First-principles data

| Formula | Functional | Remark | Step-down hop rate per path at 25 °C [s⁻¹] | Step-down hop rate per path at 100 °C [s⁻¹] | Step-down hop rate per path at 250 °C [s⁻¹] | Step-down hop rate per path at 400 °C [s⁻¹] |
|---|---|---|---|---|---|---|
| isolated Hf adatom at the A step of stepped Ag(111) (square microfacet) | transition-state theory on PBEsol with r2SCAN+rVV10's prefactor | the same calculation in r2SCAN+rVV10 missed its lab check on barriers; the adatom is metastable, as it's lower once it enters or rearranges the surface | 0.00072 | 0.91 | 3100 | 280000 |
| individual Ag adatom at the Rh(111) B-step with triangular microfacets | transition-state theory on RPBE with PBEsol's prefactor | the same calculation in r2SCAN+rVV10 missed its lab check on barriers | 850000 | 1.5e+07 | 3.9e+08 | 2.4e+09 |
| Ru monomer at a close-packed step on Au(100) | transition-state theory on PBEsol with r2SCAN+rVV10's prefactor | the same calculation in r2SCAN+rVV10 missed its lab check on barriers; the adatom is metastable, as it's lower once it enters or rearranges the surface | 4.9e-15 | 1.3e-09 | 0.0020 | 5.3 |
| a single In adatom at a B step (with a triangular microfacet) of Zn(0001) | transition-state theory on PBEsol with r2SCAN+rVV10's prefactor | the same calculation in r2SCAN+rVV10 missed its lab check on barriers | 1.8e+08 | 9.5e+08 | 6.4e+09 | 1.9e+10 |
| lone aluminum adatom at a B step on Al(111) whose edge has titanium in every second site | transition-state theory on RPBE with PBEsol's prefactor | the same calculation in r2SCAN+rVV10 missed its lab check on barriers; the slab's magnetism may be an artefact; the added element's arrangement is assumed | 1.1e+07 | 1.4e+08 | 2.4e+09 | 1.2e+10 |